{"compound": "gaseous BH3(NCMe)", "system": "name: (acetonitrile)trihydridoboron", "method": "binary-encounter-Bethe (BEB) theory on G0W0 levels//ωB97X-D3(BJ)", "remark": "not checked against measurements", "total electron ionization cross section at 12 eV [Å²]": 0.437, "total electron ionization cross section at 15 eV [Å²]": 1.42, "total electron ionization cross section at 20 eV [Å²]": 3.52, "total electron ionization cross section at 30 eV [Å²]": 6.73, "total electron ionization cross section at 50 eV [Å²]": 9.29, "total electron ionization cross section at 70 eV [Å²]": 9.78}
{"compound": "gaseous Ga(O2CH)3", "system": "name: tris(formato)gallium", "method": "binary-encounter-Bethe (BEB) theory on G0W0 levels//ωB97X-D3(BJ)", "remark": "not checked against measurements", "total electron ionization cross section at 12 eV [Å²]": 0.0150, "total electron ionization cross section at 15 eV [Å²]": 1.13, "total electron ionization cross section at 20 eV [Å²]": 4.00, "total electron ionization cross section at 30 eV [Å²]": 9.28, "total electron ionization cross section at 50 eV [Å²]": 14.8, "total electron ionization cross section at 70 eV [Å²]": 16.8}